Simulation summary

When a Si dangling bond (backed by one Ge, one O and one Si) with added H near the interface of SiO2 on Si0.5Ge0.5(001) strained to Si (0.7 Å into the Si0.5Ge0.5 from interface 2) is calculated with HSE06 (remark: one site in one model; a lower structure may be missing; this method missed its lab check), the H binding energy (positive if bound) relative to interstitial H 8.4 Å into Si0.5Ge0.5, Fermi level at the Si0.5Ge0.5 VBM is 2.27 eV, the energy gained by moving H from an interstitial site 8.4 Å into Si0.5Ge0.5 to the bound site, EF at the gap centre of Si0.5Ge0.5 is 2.48 eV and the binding energy (bound if positive) versus interstitial H at a depth of 8.4 Å in Si0.5Ge0.5, Fermi energy at the CBM of Si0.5Ge0.5 is 2.11 eV.